Calculated properties

Task: estimate the DFT (r2SCAN) result for B12 Ba1 H12 [P31c, trigonal].
Answer: energy offset between the first and second valence bands 0.00 eV